DFT results

PET-MAD-S 1.6 (machine-learned potential) gives tetragonal YHfZr2N in #123 a shear modulus (VRH average) of 58.10 GPa, a Young's modulus (Voigt–Reuss–Hill average) of 147.6 GPa, an elastic constant C11 of 153.5 GPa, an elastic constant C12 of 75.84 GPa, an elastic constant C13 of 81.98 GPa and an elastic constant C33 of 179.9 GPa.

GGA-PBEsol gives monoclinic KRb3Tl2I6 in #5 (remark: doubtful) a conduction-band effective mass of 0.42 mₑ.